Calculated properties

1. orthorhombic BaCu3InS4 (Ama2), Ge replacing In (Ge_In), on 1 of 4 sublattice sites: hybrid DFT (HSE06) (remark: doubtful: it includes the strain energy of another functional's geometry) substitution energy 1.91 eV
2. ScAlO3 perovskite, Lu replacing Sc (Lu_Sc), on 1 of 8 sublattice sites: DFT (PBEsol) substitution energy 0.04 eV
3. monoclinic Pb4Sn3Se2Te5 (Cm), Sb replacing Pb (Sb_Pb) (site 4 of 4), on 1 of 12 sublattice sites: DFT (LDA) substitution energy 1.12 eV
4. orthorhombic ordered TiW0.5Mo0.5Se4 (Imm2), As replacing Se (As_Se) (site 3 of 4), on 1 of 16 sublattice sites: PET-OMat-S (machine-learned potential) (remark: doubtful: it includes the strain energy of another functional's geometry) substitution energy 1.78 eV
5. La6GeTe5 (C2/m), Se substituting for Te (site 3 of 3), 1 in 15: DFT (PBEsol) substitution energy -0.63 eV
6. monoclinic LuVO4 (C2/c), Ir replacing vanadium (Ir_V), on 1 of 4 sublattice sites: vdW-DF-cx (remark: doubtful: it includes the strain energy of another functional's geometry) substitution energy 7.99 eV
7. tetragonal Ta2Se (P4/nmm), Ca replacing Ta (Ca_Ta) (13-fold site), on 1 of 16 sublattice sites: rVV10 substitution energy -0.61 eV
8. orthorhombic Ta4NbV3C8 (Pmm2), Ge replacing C (Ge_C) (site 4 of 6), on 1 of 16 sublattice sites: r2SCAN+SOC substitution energy 4.25 eV